Calculated properties

When TlLaSe$_{2}$ in No. 166 is calculated with AMSET without the carriers' screening of phonons (r2SCAN's bands fitted to HSE06's, with spin-orbit coupling), the μ$_{e}$ (AMSET, 600 K) is 3 cm2/V·s, the n-type PF_max at 600 K calculated with AMSET is 9.2 μW/(cm K²), the AMSET thermopower at n = 10¹⁹ cm⁻³ and T = 600 K is -507 μV K⁻¹, the zT_max (n-type, 600 K, assumed κ$_{lat}$) is 0.40, the electron mobility μ$_{e}$ at 600 K along the second-highest-mobility axis (AMSET) is 4 cm2/V·s and the inverse electron lifetime due to polar phonons in the impurity-free crystal at 600 K is 493.6 per ps.